Computed values

1. SrCa5Se6 (C2/m), (010) surface, 6.3 Å film: PET-OMat-S+D3(BJ) (machine-learned potential) surface energy σ 1.10 J/m^2
2. BaCoTe2O8 (C2/m), (100) surface, 4.2 Å film: PET-OMat-S (machine-learned potential) surface energy σ 0.69 J/m^2
3. Cu$_{8}$Si(100) surface (I4/mmm, #139), 7.5 Å thick: r2SCAN surface energy σ 1.70 J/m^2
4. ordered K$_{0.5}$Na$_{0.5}$CdSb(11-20) surface (P-3m1, #164), 4.8 Å thick: LDA (remark: doubtful: it includes the strain energy of another functional's geometry) surface energy σ 0.42 J/m^2
5. Na5InS4 (P21/m), (100) surface, 13.4 Å film: PET-MAD-S 1.6 (machine-learned potential) surface energy σ 0.45 J/m^2
6. CrAl (Imma), (110) surface, 6.1 Å film: r2SCAN (remark: doubtful: it includes the strain energy of another functional's geometry) surface energy σ 1.80 J/m^2
7. Cd$_{2}$Sr$_{3}$P$_{4}$(010) surface (C2/m, #12), 4.3 Å thick: LDA (remark: doubtful: it includes the strain energy of another functional's geometry) surface energy σ 0.95 J/m^2
8. BaSrPBr (R3m), (11-20) surface, 9.0 Å film: MS0 (remark: doubtful: it includes the strain energy of another functional's geometry) surface energy σ 0.63 J/m^2
9. PdFeSb$_{4}$(001) surface (P2$_{1}$/c, #14), 12.8 Å thick: PBEsol surface energy σ 0.51 J/m^2
10. Ga$_{2}$PdPtZr$_{2}$(11-20) surface (P-6m2, #187), 4.5 Å thick: MACE-MPA-0 (machine-learned potential) surface energy σ 1.46 J/m^2
11. AuNaC$_{2}$(110) surface (P4/mmm, #123), 10.5 Å thick: r2SCAN surface energy σ 0.22 J/m^2
12. NiPdCo$_{3}$Fe$_{5}$(110) surface (P4mm, #99), 3.8 Å thick: vdW-DF (remark: doubtful: it includes the strain energy of another functional's geometry) surface energy σ 2.04 J/m^2
13. Al$_{2}$FeSc(110) surface (P4/mmm, #123), 8.3 Å thick: rMS-RPBEl (remark: doubtful: it includes the strain energy of another functional's geometry) surface energy σ 1.43 J/m^2
14. IrRh2In4 (R-3m), (10-11) surface, 11.5 Å film: PBEsol surface energy σ 1.44 J/m^2
15. Sn$_{2}$HfGeO$_{8}$(100) surface (Cmmm, #65), 9.9 Å thick: r2SCAN surface energy σ 1.27 J/m^2
16. ZnIr$_{4}$Nb$_{3}$(110) surface (P4/mmm, #123), 8.1 Å thick: HSE12 (remark: doubtful: it includes the strain energy of another functional's geometry) surface energy σ 2.89 J/m^2
17. V2Co2Au (P4/mbm), (100) surface, 6.8 Å film: MACE-MPA-0 (machine-learned potential) surface energy σ 2.14 J/m^2
18. AlW(001) surface (P4/nmm, #129), 11.6 Å thick: SOGGA surface energy σ 1.55 J/m^2
19. Ga5NPAs3 (Cm), (010) surface, 5.7 Å film: HSE06 surface energy σ 0.69 J/m^2
20. PdCoFeMn(110) surface (P4mm, #99), 5.8 Å thick: PET-OMat-S (machine-learned potential) surface energy σ 1.76 J/m^2
21. Mo$_{3}$Nb$_{2}$Ti(110) surface (P4/mmm, #123), 9.0 Å thick: r2SCAN surface energy σ 2.51 J/m^2
22. Al$_{3}$ZnCa$_{3}$Ge$_{2}$(10-10) surface (P-62m, #189), 18.1 Å thick: HISS (remark: doubtful: it includes the strain energy of another functional's geometry) surface energy σ 0.93 J/m^2
23. RhLaP(110) surface (I4$_{1}$md, #109), 7.2 Å thick: PET-MAD-S 1.6 (machine-learned potential) surface energy σ 1.19 J/m^2
24. GaAg$_{2}$BaGe(100) surface (P4/nmm, #129), 9.1 Å thick: PBEsol+D3(BJ) (remark: doubtful: it includes the strain energy of another functional's geometry) surface energy σ 1.23 J/m^2